Calculated properties

crystal & system & functional & remark & result \\
\hline
reaction Al(iPr-amd)(CH3)2* → Al(iPr-amd)(CH3)* + CH3* on Al-terminated Ni2Al3(10-11) & iPr-amd: N,N'-diisopropylacetamidinate & harmonic transition-state theory on rev-vdW-DF2 & this method missed its lab check on barriers; the barrier may be too low, as DFT didn't follow the whole path; the barrier may be far too high, as the path may not begin at the reactant's lowest pose & log10 kf(200 °C) in s⁻¹ 6.5; log10 kf(300 °C) in s⁻¹ 7.9; log10 kf(400 °C) in s⁻¹ 8.8; log10 kb (s⁻¹ per site, unit coverages) at 300 °C -0.7; log₁₀ of the surface reaction probability per collision from the gas phase at 300 °C 0.0 \\
reaction Al(N(CH3)2)2(iPr-amd)* → Al(N(CH3)2)2* + iPr-amd* on Al/Cu-terminated θ-CuAl2(101) & iPr-amd: N,N'-diisopropylacetamidinate & harmonic transition-state theory on rev-vdW-DF2 & this method missed its lab check on barriers; the surface itself rearranges; DFT didn't follow the whole path & log10 kf(200 °C) in s⁻¹ -1.2; log10 kf(300 °C) in s⁻¹ 1.1; log10 kf(400 °C) in s⁻¹ 2.8; log10 kb (s⁻¹ per site, unit coverages) at 300 °C 0.1; log₁₀ of the surface reaction probability per collision from the gas phase at 300 °C -4.7 \\
IrCl(CO)3* dissociation into IrCl(CO)2* and CO* on Ir(111) with 5.8 preadsorbed NH per nm² & 1.03 nm² cell & harmonic transition-state theory on RPBE//rev-vdW-DF2 & a bond is so stretched that an adsorbate may be little more than its pieces; the layer rearranges into a higher form than its reference, and a lower one may exist; may be too fast, as any rise to the separated fragments isn't counted & log10 kf(200 °C) in s⁻¹ 6.3; log10 kf(300 °C) in s⁻¹ 7.3; log10 kf(400 °C) in s⁻¹ 8.0 \\
RuOF4* → RuOF3* + F* on Ru(0001) precovered with 15.7 Zn/nm² & 1.02 nm² cell & harmonic transition-state theory on optB88-vdW//rev-vdW-DF2 & the same calculation in rev-vdW-DF2 missed its lab check on clean surfaces' barriers; an adsorbed state may be short-lived; the barrier may be far too high, as the path may not begin at the reactant's lowest pose; may be too fast, as any rise to the separated fragments isn't counted & log10 kf(200 °C) in s⁻¹ 7.7; log10 kf(300 °C) in s⁻¹ 8.5; log10 kf(400 °C) in s⁻¹ 9.1 \\
reaction Rh(acac)(cod)* → Rh(cod)* + acac* on Rh(111) precovered with 15.9 Zn per nm² & 1.57 nm² cell, acac: acetylacetonate, cod: 1,5-cyclooctadiene & harmonic transition-state theory on rev-vdW-DF2 & this method missed its lab check on clean surfaces' barriers; may be too fast, as any rise to the separated fragments isn't counted & log10 kf(200 °C) in s⁻¹ 10.9; log10 kf(300 °C) in s⁻¹ 11.3; log10 kf(400 °C) in s⁻¹ 11.7; log₁₀ of the surface reaction probability per collision from the gas phase at 300 °C -0.2 \\
the reaction cyclo[CCCHCHCHCH]* → CCHCHCHCHC* on Mo/Si-terminated tetragonal MoSi2(110) & - & harmonic transition-state theory on RPBE//rev-vdW-DF2 & - & log10 kf(200 °C) in s⁻¹ -9.2; log10 kf(300 °C) in s⁻¹ -5.2; log10 kf(400 °C) in s⁻¹ -2.4; log10(k_rev/s⁻¹) at 300 °C -1.8 \\
reaction Hf(cyclo[CCHCHCHCH])(NH)* → Hf(cyclo[CCHCHCHCH])* + NH* on Hf/N-terminated HfN(100) & - & harmonic transition-state theory on rev-vdW-DF2 & this method missed its lab check on barriers & log10 kf(200 °C) in s⁻¹ -12.7; log10 kf(300 °C) in s⁻¹ -8.3; log10 kf(400 °C) in s⁻¹ -5.3; log10 kb (s⁻¹ per site, unit coverages) at 300 °C 9.6 \\
the reaction SiHCl3* → SiCl3* + H* on Si-terminated NiSi2(111) precovered with 7.8 CO per nm² & 1.15 nm² cell & harmonic transition-state theory on r2SCAN+rVV10//rev-vdW-DF2 & the same calculation in rev-vdW-DF2 missed its lab check on clean surfaces' barriers; the surface itself rearranges; the layer rearranges into a lower form than its reference; the layer has a lower arrangement that the search missed; counts from the reactant's rearranged layer; the top may be too high, as its layer is in a higher form than the reactant's; the layer is metastable; only an estimate, as no saddle converged; may be too fast, as any rise to the separated fragments isn't counted & log10 kf(200 °C) in s⁻¹ -5.8; log10 kf(300 °C) in s⁻¹ -2.8; log10 kf(400 °C) in s⁻¹ -0.6 \\